Crystal  Space group  Method  Volume [Å³ per atom]
ZrCoGe2  Pbam  r2SCAN meta-GGA  15.4
cubic Hg4 Pd1  Im3̄m, #229  r2SCAN meta-GGA  24.8